First-principles data

According to r2SCAN + Boltzmann transport with a constant relaxation time, LiSr2Ge3 (#70) (r2SCAN-optimized geometry with lattice parameters a < b < c) (remark: this method missed its lab check on Hall coefficients for a constant mean free path; its Fermi surface is small, so slight doping could change this greatly; so anisotropic that a polycrystal's value can lie far from the mean) has a low-field Hall coefficient R0 for H ∥ a at T = 295 K of 114 ×10⁻¹⁰ m³/C, an ordinary Hall coefficient for B ∥ b and ωcτ ≪ 1 at 295 K (RH < 0 for electrons) of 83.1 ×10⁻¹⁰ m³/C, a low-field ordinary Hall coefficient RH at 295 K for B ∥ c of -134 ×10⁻¹⁰ m³/C and an ordinary ⟨RH⟩ (295 K, B → 0, orientation average) of 21.3 ×10⁻¹⁰ m³/C.
According to HSE06 + Boltzmann transport with a constant mean free path, TiP (P63/mmc) (r2SCAN structure) (remark: the same calculation in r2SCAN missed its lab check; the mean Hall coefficient's sign depends on the scattering that is assumed) has a low-field Hall coefficient R0 for H ∥ a at T = 295 K of -0.123 ×10⁻¹⁰ m³/C, a low-field ordinary Hall coefficient RH at 295 K for B ∥ c of -3.77 ×10⁻¹⁰ m³/C and an ordinary ⟨RH⟩ (295 K, B → 0, orientation average) of -1.34 ×10⁻¹⁰ m³/C.
According to PBEsol + Boltzmann transport with electron-phonon scattering, Ti2Cd (I4/mmm) (remark: the same calculation in r2SCAN missed its lab check on Hall coefficients for a constant mean free path) has a low-field Hall coefficient R0 for H ∥ a at T = 295 K of 9.81 ×10⁻¹⁰ m³/C, a low-field ordinary Hall coefficient RH at 295 K for B ∥ c of 2.32 ×10⁻¹⁰ m³/C, an ordinary ⟨RH⟩ (295 K, B → 0, orientation average) of 7.31 ×10⁻¹⁰ m³/C and a Hall mobility μH limited by electron-phonon scattering (T = 295 K, from orientationally averaged quantities) of 20 cm²/Vs.
At the LAK + Boltzmann transport with a constant relaxation time level, Ru5Si3 (#55) (relaxed using the r2SCAN functional, c the shortest axis and b the longest) (remark: the same calculation in r2SCAN missed its lab check on Hall coefficients for a constant mean free path; the mean Hall coefficient's sign depends on the scattering that is assumed; so anisotropic that a polycrystal's value can lie far from the mean) shows a low-field Hall coefficient R0 for H ∥ a at T = 295 K of -0.501 ×10⁻¹⁰ m³/C, an ordinary Hall coefficient for B ∥ b and ωcτ ≪ 1 at 295 K (RH < 0 for electrons) of 0.588 ×10⁻¹⁰ m³/C, a low-field ordinary Hall coefficient RH at 295 K for B ∥ c of -3.03 ×10⁻¹⁰ m³/C and an ordinary ⟨RH⟩ (295 K, B → 0, orientation average) of -0.979 ×10⁻¹⁰ m³/C.
At the r2SCAN + Boltzmann transport with a constant mean free path level, SrAu2In2 (Pnma) (r2SCAN structure, axes b < a < c) (remark: this method missed its lab check; the bands' parts of the mean Hall coefficient nearly cancel, so unequal scattering could change even its sign) shows a low-field Hall coefficient R0 for H ∥ a at T = 295 K of 0.129 ×10⁻¹⁰ m³/C, an ordinary Hall coefficient for B ∥ b and ωcτ ≪ 1 at 295 K (RH < 0 for electrons) of 1.69 ×10⁻¹⁰ m³/C, a low-field ordinary Hall coefficient RH at 295 K for B ∥ c of 0.825 ×10⁻¹⁰ m³/C and an ordinary ⟨RH⟩ (295 K, B → 0, orientation average) of 0.881 ×10⁻¹⁰ m³/C.
At the LAK + Boltzmann transport with a constant mean free path level, Ca4Ni4Ge3 (Cmcm) (r2SCAN structure, axes a < b < c) (remark: the same calculation in r2SCAN missed its lab check; so anisotropic that a polycrystal's value can lie far from the mean) shows a low-field Hall coefficient R0 for H ∥ a at T = 295 K of -27.3 ×10⁻¹⁰ m³/C, an ordinary Hall coefficient for B ∥ b and ωcτ ≪ 1 at 295 K (RH < 0 for electrons) of 0.238 ×10⁻¹⁰ m³/C, a low-field ordinary Hall coefficient RH at 295 K for B ∥ c of 6.79 ×10⁻¹⁰ m³/C and an ordinary ⟨RH⟩ (295 K, B → 0, orientation average) of -6.76 ×10⁻¹⁰ m³/C.
According to r2SCAN + Boltzmann transport with electron-phonon scattering, MnP-type tungsten monophosphide (#62) (lattice parameters b < a < c) (remark: this method missed its lab check on Hall coefficients for a constant mean free path; so anisotropic that a polycrystal's value can lie far from the mean) has a low-field Hall coefficient R0 for H ∥ a at T = 295 K of -1.38 ×10⁻¹⁰ m³/C, an ordinary Hall coefficient for B ∥ b and ωcτ ≪ 1 at 295 K (RH < 0 for electrons) of -4.01 ×10⁻¹⁰ m³/C, a low-field ordinary Hall coefficient RH at 295 K for B ∥ c of 3.60 ×10⁻¹⁰ m³/C, an ordinary ⟨RH⟩ (295 K, B → 0, orientation average) of -0.595 ×10⁻¹⁰ m³/C and a Hall mobility μH limited by electron-phonon scattering (T = 295 K, from orientationally averaged quantities) of 1.5 cm²/Vs.
At the r2SCAN + SOC + Boltzmann transport with a constant relaxation time level, LaCuAl3 (#107) (cell and coordinates from the r²SCAN meta-GGA) (remark: the same calculation in r2SCAN missed its lab check on Hall coefficients for a constant mean free path) shows a low-field Hall coefficient R0 for H ∥ a at T = 295 K of 1.58 ×10⁻¹⁰ m³/C, a low-field ordinary Hall coefficient RH at 295 K for B ∥ c of 0.650 ×10⁻¹⁰ m³/C and an ordinary ⟨RH⟩ (295 K, B → 0, orientation average) of 1.27 ×10⁻¹⁰ m³/C.
According to LAK + Boltzmann transport with a constant mean free path, TiPdSi (#62) (r2SCAN-relaxed structure, b < a < c) (remark: the same calculation in r2SCAN missed its lab check; a component's sign depends on the scattering that is assumed) has a low-field Hall coefficient R0 for H ∥ a at T = 295 K of 20.5 ×10⁻¹⁰ m³/C, an ordinary Hall coefficient for B ∥ b and ωcτ ≪ 1 at 295 K (RH < 0 for electrons) of 97.2 ×10⁻¹⁰ m³/C, a low-field ordinary Hall coefficient RH at 295 K for B ∥ c of 36.3 ×10⁻¹⁰ m³/C and an ordinary ⟨RH⟩ (295 K, B → 0, orientation average) of 51.3 ×10⁻¹⁰ m³/C.
According to r2SCAN + Boltzmann transport with a constant mean free path, SrAu3In3 (Pmmn) (r2SCAN structure, axes a < b < c) (remark: this method missed its lab check; a component's sign depends on the scattering that is assumed) has a low-field Hall coefficient R0 for H ∥ a at T = 295 K of 1.12 ×10⁻¹⁰ m³/C, an ordinary Hall coefficient for B ∥ b and ωcτ ≪ 1 at 295 K (RH < 0 for electrons) of 2.11 ×10⁻¹⁰ m³/C, a low-field ordinary Hall coefficient RH at 295 K for B ∥ c of 1.45 ×10⁻¹⁰ m³/C and an ordinary ⟨RH⟩ (295 K, B → 0, orientation average) of 1.56 ×10⁻¹⁰ m³/C.
According to HSE06 + Boltzmann transport with a constant relaxation time, Pd5AgP (#123) (cell and coordinates from the r²SCAN meta-GGA) (remark: the same calculation in r2SCAN missed its lab check on Hall coefficients for a constant mean free path) has a low-field Hall coefficient R0 for H ∥ a at T = 295 K of -1.80 ×10⁻¹⁰ m³/C, a low-field ordinary Hall coefficient RH at 295 K for B ∥ c of -1.33 ×10⁻¹⁰ m³/C and an ordinary ⟨RH⟩ (295 K, B → 0, orientation average) of -1.64 ×10⁻¹⁰ m³/C.
At the LAK + Boltzmann transport with a constant mean free path level, V2C (Pbcn) (r2SCAN structure, axes a < c < b) (remark: the same calculation in r2SCAN missed its lab check) shows a low-field Hall coefficient R0 for H ∥ a at T = 295 K of 8.88 ×10⁻¹⁰ m³/C, an ordinary Hall coefficient for B ∥ b and ωcτ ≪ 1 at 295 K (RH < 0 for electrons) of 2.04 ×10⁻¹⁰ m³/C, a low-field ordinary Hall coefficient RH at 295 K for B ∥ c of 5.24 ×10⁻¹⁰ m³/C and an ordinary ⟨RH⟩ (295 K, B → 0, orientation average) of 5.39 ×10⁻¹⁰ m³/C.
At the HSE06 + Boltzmann transport with a constant mean free path level, α-PdBi2 (structure optimized with r2SCAN, axes chosen so that a > c > b) (remark: the same calculation in r2SCAN missed its lab check) shows an ordinary ⟨RH⟩ (295 K, B → 0, orientation average) of 1.97 ×10⁻¹⁰ m³/C.
According to r2SCAN + SOC + Boltzmann transport with a constant mean free path, pašavaite (Pd3Pb2Te2) (r²SCAN meta-GGA geometry, axes labelled b, c, a from longest to shortest) (remark: the same calculation in r2SCAN missed its lab check) has a low-field Hall coefficient R0 for H ∥ a at T = 295 K of 2.71 ×10⁻¹⁰ m³/C, an ordinary Hall coefficient for B ∥ b and ωcτ ≪ 1 at 295 K (RH < 0 for electrons) of -6.68 ×10⁻¹⁰ m³/C, a low-field ordinary Hall coefficient RH at 295 K for B ∥ c of -5.83 ×10⁻¹⁰ m³/C and an ordinary ⟨RH⟩ (295 K, B → 0, orientation average) of -3.27 ×10⁻¹⁰ m³/C.
According to RPBE + Boltzmann transport with electron-phonon scattering, Li2IrGa (#216) (remark: the same calculation in r2SCAN missed its lab check on Hall coefficients for a constant mean free path) has an ordinary Hall coefficient for ωcτ ≪ 1 at 295 K (RH < 0 for electrons) of 0.802 ×10⁻¹⁰ m³/C and a phonon-limited Hall mobility μH at 295 K of 11 cm²/Vs.
According to HSE06 + Boltzmann transport with a constant mean free path, LuRh3C (#221) (cell and coordinates from the r²SCAN meta-GGA) (remark: the same calculation in r2SCAN missed its lab check; the mean Hall coefficient's sign depends on the scattering that is assumed) has an ordinary Hall coefficient for ωcτ ≪ 1 at 295 K (RH < 0 for electrons) of -17.4 ×10⁻¹⁰ m³/C.
According to HSE06 + Boltzmann transport with a constant mean free path, CuAl2-type dimolybdenum boride (cell and coordinates from the r²SCAN meta-GGA) (remark: the same calculation in r2SCAN missed its lab check; the lattice has imaginary phonons at 295 K in one or more functionals) has a low-field Hall coefficient R0 for H ∥ a at T = 295 K of -2.67 ×10⁻¹⁰ m³/C, a low-field ordinary Hall coefficient RH at 295 K for B ∥ c of -0.839 ×10⁻¹⁰ m³/C and an ordinary ⟨RH⟩ (295 K, B → 0, orientation average) of -2.06 ×10⁻¹⁰ m³/C.
At the LAK + Boltzmann transport with a constant relaxation time level, Cu2ScAl (Fm-3m) (r2SCAN structure) (remark: the same calculation in r2SCAN missed its lab check on Hall coefficients for a constant mean free path) shows an ordinary Hall coefficient for ωcτ ≪ 1 at 295 K (RH < 0 for electrons) of 0.228 ×10⁻¹⁰ m³/C.
At the HSE06 + Boltzmann transport with a constant relaxation time level, NbNiGe (Pnma) (r2SCAN structure, axes b < a < c) (remark: the same calculation in r2SCAN missed its lab check on Hall coefficients for a constant mean free path; so anisotropic that a polycrystal's value can lie far from the mean) shows a low-field Hall coefficient R0 for H ∥ a at T = 295 K of -3.35 ×10⁻¹⁰ m³/C, an ordinary Hall coefficient for B ∥ b and ωcτ ≪ 1 at 295 K (RH < 0 for electrons) of 1.79 ×10⁻¹⁰ m³/C, a low-field ordinary Hall coefficient RH at 295 K for B ∥ c of -0.811 ×10⁻¹⁰ m³/C and an ordinary ⟨RH⟩ (295 K, B → 0, orientation average) of -0.788 ×10⁻¹⁰ m³/C.
According to HSE06 + Boltzmann transport with a constant relaxation time, potarite (PdHg) (#123) (cell and coordinates from the r²SCAN meta-GGA) (remark: the same calculation in r2SCAN missed its lab check on Hall coefficients for a constant mean free path) has a low-field Hall coefficient R0 for H ∥ a at T = 295 K of -0.625 ×10⁻¹⁰ m³/C, a low-field ordinary Hall coefficient RH at 295 K for B ∥ c of 0.981 ×10⁻¹⁰ m³/C and an ordinary ⟨RH⟩ (295 K, B → 0, orientation average) of -0.090 ×10⁻¹⁰ m³/C.
According to HSE06 + Boltzmann transport with a constant mean free path, AuTe2Cl (#63) (r²SCAN meta-GGA geometry, axes labelled b, c, a from longest to shortest) (remark: the same calculation in r2SCAN missed its lab check; without dispersion, so weakly bound layers or chains may lie too far apart; its Fermi surface is small, so slight doping could change this greatly; a component's sign depends on the scattering that is assumed; so anisotropic that a polycrystal's value can lie far from the mean; numerically unsure, as it hardly conducts in one direction) has a low-field Hall coefficient R0 for H ∥ a at T = 295 K of -1890 ×10⁻¹⁰ m³/C, an ordinary Hall coefficient for B ∥ b and ωcτ ≪ 1 at 295 K (RH < 0 for electrons) of 487 ×10⁻¹⁰ m³/C, a low-field ordinary Hall coefficient RH at 295 K for B ∥ c of 678 ×10⁻¹⁰ m³/C and an ordinary ⟨RH⟩ (295 K, B → 0, orientation average) of -240 ×10⁻¹⁰ m³/C.
At the r2SCAN + SOC + Boltzmann transport with a constant relaxation time level, ReGe2 (#12) (structure optimized with r2SCAN, axes chosen so that a > c > b) (remark: the same calculation in r2SCAN missed its lab check on Hall coefficients for a constant mean free path; a component's sign depends on the scattering that is assumed; so anisotropic that a polycrystal's value can lie far from the mean) shows an ordinary ⟨RH⟩ (295 K, B → 0, orientation average) of -4.55 ×10⁻¹⁰ m³/C.
At the r2SCAN + SOC + Boltzmann transport with a constant mean free path level, Lu4Ni13C4 (#65) (relaxed using the r2SCAN functional, c the shortest axis and b the longest) (remark: the same calculation in r2SCAN missed its lab check; a component's sign depends on the scattering that is assumed) shows a low-field Hall coefficient R0 for H ∥ a at T = 295 K of -0.802 ×10⁻¹⁰ m³/C, an ordinary Hall coefficient for B ∥ b and ωcτ ≪ 1 at 295 K (RH < 0 for electrons) of 4.31 ×10⁻¹⁰ m³/C, a low-field ordinary Hall coefficient RH at 295 K for B ∥ c of 0.154 ×10⁻¹⁰ m³/C and an ordinary ⟨RH⟩ (295 K, B → 0, orientation average) of 1.22 ×10⁻¹⁰ m³/C.
According to HSE06 + Boltzmann transport with a constant mean free path, Zr5NiSb3 (#193) (cell and coordinates from the r²SCAN meta-GGA) (remark: the same calculation in r2SCAN missed its lab check; the mean Hall coefficient's sign depends on the scattering that is assumed; so anisotropic that a polycrystal's value can lie far from the mean) has a low-field Hall coefficient R0 for H ∥ a at T = 295 K of 2.76 ×10⁻¹⁰ m³/C, a low-field ordinary Hall coefficient RH at 295 K for B ∥ c of 9.58 ×10⁻¹⁰ m³/C and an ordinary ⟨RH⟩ (295 K, B → 0, orientation average) of 5.03 ×10⁻¹⁰ m³/C.
According to r2SCAN + SOC + Boltzmann transport with a constant mean free path, Nb2Be17 (#166) (cell and coordinates from the r²SCAN meta-GGA) (remark: the same calculation in r2SCAN missed its lab check) has a low-field Hall coefficient R0 for H ∥ a at T = 295 K of 4.11 ×10⁻¹⁰ m³/C, a low-field ordinary Hall coefficient RH at 295 K for B ∥ c of 0.717 ×10⁻¹⁰ m³/C and an ordinary ⟨RH⟩ (295 K, B → 0, orientation average) of 2.98 ×10⁻¹⁰ m³/C.
At the r2SCAN + SOC + Boltzmann transport with a constant mean free path level, Ca5Ag3 (#140) (cell and coordinates from the r²SCAN meta-GGA) (remark: the same calculation in r2SCAN missed its lab check) shows a low-field Hall coefficient R0 for H ∥ a at T = 295 K of -7.80 ×10⁻¹⁰ m³/C, a low-field ordinary Hall coefficient RH at 295 K for B ∥ c of -0.099 ×10⁻¹⁰ m³/C and an ordinary ⟨RH⟩ (295 K, B → 0, orientation average) of -5.23 ×10⁻¹⁰ m³/C.
According to r2SCAN + SOC + Boltzmann transport with a constant relaxation time, Au3In2 (P-3m1) (r2SCAN structure) (remark: the same calculation in r2SCAN missed its lab check on Hall coefficients for a constant mean free path; the lattice has imaginary phonons at 295 K in one or more functionals) has a low-field Hall coefficient R0 for H ∥ a at T = 295 K of 1.07 ×10⁻¹⁰ m³/C, a low-field ordinary Hall coefficient RH at 295 K for B ∥ c of 1.14 ×10⁻¹⁰ m³/C and an ordinary ⟨RH⟩ (295 K, B → 0, orientation average) of 1.10 ×10⁻¹⁰ m³/C.
At the r2SCAN + Boltzmann transport with a constant mean free path level, SrSn (#63) (relaxed using the r2SCAN functional, c the shortest axis and b the longest) (remark: this method missed its lab check; the mean Hall coefficient's sign depends on the scattering that is assumed; so anisotropic that a polycrystal's value can lie far from the mean) shows a low-field Hall coefficient R0 for H ∥ a at T = 295 K of -19.5 ×10⁻¹⁰ m³/C, an ordinary Hall coefficient for B ∥ b and ωcτ ≪ 1 at 295 K (RH < 0 for electrons) of 6.82 ×10⁻¹⁰ m³/C, a low-field ordinary Hall coefficient RH at 295 K for B ∥ c of -6.98 ×10⁻¹⁰ m³/C and an ordinary ⟨RH⟩ (295 K, B → 0, orientation average) of -6.55 ×10⁻¹⁰ m³/C.
At the PBEsol + Boltzmann transport with a constant mean free path level, Zr7As4 (C2/m) (r2SCAN structure, axes b < c < a) (remark: the same calculation in r2SCAN missed its lab check; a component's sign depends on the scattering that is assumed; so anisotropic that a polycrystal's value can lie far from the mean) shows an ordinary ⟨RH⟩ (295 K, B → 0, orientation average) of 0.307 ×10⁻¹⁰ m³/C.
At the PBEsol + Boltzmann transport with a constant relaxation time level, α-V3S (cell and coordinates from the r²SCAN meta-GGA) (remark: the same calculation in r2SCAN missed its lab check on Hall coefficients for a constant mean free path) shows a low-field Hall coefficient R0 for H ∥ a at T = 295 K of -0.717 ×10⁻¹⁰ m³/C, a low-field ordinary Hall coefficient RH at 295 K for B ∥ c of -10.1 ×10⁻¹⁰ m³/C and an ordinary ⟨RH⟩ (295 K, B → 0, orientation average) of -3.83 ×10⁻¹⁰ m³/C.
At the HSE06 + Boltzmann transport with a constant mean free path level, Zr5RuSb3 (#193) (cell and coordinates from the r²SCAN meta-GGA) (remark: the same calculation in r2SCAN missed its lab check; the mean Hall coefficient's sign depends on the scattering that is assumed) shows a low-field Hall coefficient R0 for H ∥ a at T = 295 K of 3.34 ×10⁻¹⁰ m³/C, a low-field ordinary Hall coefficient RH at 295 K for B ∥ c of -1.45 ×10⁻¹⁰ m³/C and an ordinary ⟨RH⟩ (295 K, B → 0, orientation average) of 1.74 ×10⁻¹⁰ m³/C.
At the PBEsol + Boltzmann transport with a constant mean free path level, rock-salt AgF (Fm-3m) (r2SCAN structure) (remark: the same calculation in r2SCAN missed its lab check; it has a gap, or nearly one, in some functional, so may be no metal; the lattice has imaginary phonons at 295 K in one or more functionals) shows an ordinary Hall coefficient for ωcτ ≪ 1 at 295 K (RH < 0 for electrons) of 23.7 ×10⁻¹⁰ m³/C.